Computed values

Task: estimate the rev-vdW-DF2 result for Bi substituting for Sb in Hf4CoIr3Sb4 in P-43m (1 in 8).
Answer: calculated maximum gap around the Fermi energy 1.126 eV and calculated E_LUMO − E_HOMO 1.126 eV

Task: estimate the HSE06@PBE result for monoclinic Pb₃Cd₂S₃Te₂ in Cm, monoclinic.
Answer: calculated maximum gap around the Fermi energy 0.921 eV and calculated E_LUMO − E_HOMO 0.921 eV

Q: What does PBE0@PBE give for the neutral O vacancy (V_O) (site 1 of 3) in paraelectric cesium dihydrogen phosphate (32-atom cell)?
A: The calculated maximum gap around the Fermi energy is 8.004 eV and the calculated E_LUMO − E_HOMO is 8.004 eV.

Task: estimate the GGA-PBE result for S at the Cl position (S_Cl) in hexagonal RbVCl₃ in P6₃/mmc, hexagonal (8.33% S).
Answer: calculated maximum gap around the Fermi energy 0.275 eV and calculated E_LUMO − E_HOMO 0.231 eV